First-principles data

Q: What does DFT (PBEsol) give for Sc2ZnN(001) surface in Cmcm (4.4 Å slab)?
A: The electron work function is 3.04 eV.

Task: estimate the PET-OMat-S (machine-learned potential) result for S substituting for Te in Na3TeH in P63/mmc (1 in 6).
Answer: substitution energy E_sub 0.16 eV

Q: What does SCAN0 give for sodium cyanide phase III?
A: The theoretical band gap E_g is 7.93 eV.

Q: What does HSE06 hybrid DFT give for InAl2B2As5(010) surface in Cm (7.5 Å slab)?
A: The electron affinity χ is 4.10 eV.

Task: estimate the HLE16 result for Al2AsSb(010) surface in Pmc21 (21.7 Å slab).
Answer: electron affinity χ 4.77 eV

Q: What does HSE06 hybrid DFT give for Li2V2Os2SnPb in P-4m2?
A: The theoretical band gap E_g is 0.70 eV.

Q: What does DFT (PBEsol) give for PtCu3 in Pm-3m (remark: doubtful)?
A: The D(E) averaged from about 0.2 eV below to about 0.2 eV above E_F is 0.499 states/eV per atom.

Task: estimate the r2SCAN meta-GGA result for hexagonal Ni3In.
Answer: net magnetic moment μ 0.22 μ_B/atom